Computed values

Q: What does r²SCAN+SOC + Boltzmann transport with a constant mean free path give for CaGa4 in I4/mmm (r2SCAN structure) (remark: not checked against measurements)?
A: The three-axis average of the transverse orbital MR at a field-mean free path product of 100 T nm is 4.2 %, the three-axis average of the transverse orbital MR at a field-mean free path product of 1000 T nm is 72 %, the orbital Δρ∥/ρ0 averaged over three axes at Bℓ = 100 T·nm is 2.4 % and the orbital Δρ∥/ρ0 averaged over three axes at Bℓ = 1000 T·nm is 31 %.

Q: What does CCSD(T)//ωB97X-D3(BJ) give for gaseous Hf(SiH3)4 (name: tetrakis(silyl)hafnium) (remark: not checked against measurements)?
A: The VIE is 9.17 eV, the adiabatic IP (cation undergoes rearrangement) is 7.02 eV, the vertical electron affinity (VEA) is 1.90 eV, the EA_adiab is 2.21 eV and the anion VDE is 2.37 eV.

Task: estimate the r²SCAN-D4//ωB97X-D3(BJ) result for gaseous H2SO4 (name: sulfuric acid) (remark: this method's mean absolute error is over its lab check's limit).
Answer: VIE 11.83 eV

Task: estimate the r²SCAN+rVV10//rev-vdW-DF2 result for C2H4 on Rh(211) (remark: the same calculation in rev-vdW-DF2 missed its lab check; the slab's lower magnetic state isn't used).
Answer: Ead (negative = bound) -1.88 eV and formation energy ΔEf with respect to gaseous CH4 and H2 0.74 eV

Task: estimate the HSE06 on r²SCAN geometries result for P-4m2 Si3Ge with 7.5×10²⁰ Al atoms/cm³ occupying 2.08% of the Si positions (ordered alloy, periodic array of neutral dopants, site beside 2 Si and 2 Ge, at the undoped r2SCAN lattice, site symmetry mm2, no spin-orbit coupling) (remark: this method missed its lab check; another form is close in energy, and other methods may prefer it).
Answer: c-axis optical mass m*_opt (undoped host, rigid bands, same hole concentration) 0.347 m_0 and optical mass for E ⊥ c in the rigid-band model of the undoped crystal at matched hole density 0.349 m_0

Task: estimate the r²SCAN+rVV10 result for a surface O atom (bonded to Si, and to Si of the adsorbate; 0.4 Å below the adsorbate-free surface's top heavy atom) beside the adsorbed product of the step O-H* + SiPh(OMe)3 → O-Si(OMe)3* + C6H6 on am-SiO2 with a surface OH concentration of 4.1 per nm² (adsorbate coverage of 0.69 per nm²) (remark: one small patch, and a learned potential made the glass; the surface is metastable, as it has a lower form; the product may have lower forms).
Answer: r(O-Si) 1.61 Å and interatomic distance of the O-Si bond (substrate to adsorbate) 1.62 Å

Task: estimate the RPBE on rescaled r²SCAN geometries result for one additional C atom incorporated in an amorphous WSi2 matrix (in one cell, at the most stable site, with nearby atoms Si 1.89, Si 1.91, Si 1.91, W 2.14, W 2.15 Å away, without zero-point energy) (remark: not checked against measurements; a cell of the glass isn't fully settled; a learned potential made the glass).
Answer: solution energy at the most stable site (per atom, from diamond) 0.06 eV

Q: What does ωB97M-V//ωB97X-D3(BJ) give for the gas-phase dissociation BMe(NH2)⁺ → B(NH2) + CH3⁺ (remark: not checked against measurements)?
A: The ΔE_diss(0 K) is 6.66 eV.